First-principles data

Formula & Case & Functional & Remark & Free-surface segregation energy of a solute from a substitutional site in bulk Ir to the TaN fracture surface (negative if bound) [eV] \\
\hline
S at the coincidence interface of Ir(111) with N-terminated WC-type TaN(0001) & one solute atom per 1.02 nm², matched at 16:13 surface cells, rotated by 13.9°, TaN strained by 2.7% and 2.7% & r²SCAN & not checked against measurements; an idealized interface, with no sites tried inside the TaN; the fracture surfaces are metastable; the host has moments that may be an artifact & -4.04 \\